DFT results

formula & space group & case & theory & vibrational energy ħω of I in the fixed host (lowest of three modes) [meV] & vibrational energy ħω of I in the fixed host (middle of three modes) [meV] & vibrational energy ħω of I in the fixed host (highest of three modes) [meV] \\
\hline
titanium carbide & #225 & I bound to the C vacancy, I with 6 Ti and 12 C neighbors & DFT-r2SCAN & 30 & 30 & 30 \\
iridium monosilicide & #62 & interstitial I atom, a further low-energy defect structure, host Si dislodged to an off-lattice position by I taking its site, 6 Ir and 3 Si around the I atom, which lies 0.13 Å from the closest ideal Si site & DFT-r2SCAN & 20 & 23 & 24 \\